rev-vdW-DF2 predicts that Rh(acac)3 adsorbed on Si-terminated MnP-type RhSi(011) (axes b < a < c) precovered with 2.5 N(CH3)2 per nm² (1.58 nm² cell, acac: acetylacetonate) has a net Bader charge on the adsorbate of -0.07 e, a work function change on adsorption of -0.20 eV and a highest harmonic wavenumber of the adsorbate of 3107 cm-1.